formula  symmetry  case  experimental value  method  calculated direct band gap [eV]
indium gallium arsenide InGaAs2  #156  (11-20) surface, 4.2 Å film  Ga0.5In0.5As (alloy, F-43m): band gap 0.72 eV (polycrystal, 300 K, direct, n = 5e16 to 2.5e18 cm-3, photoconductivity)  PBE  1.754
Pt3SSe5  #8  two-dimensional crystal, 2 layers  -  r²SCAN+rVV10  0.496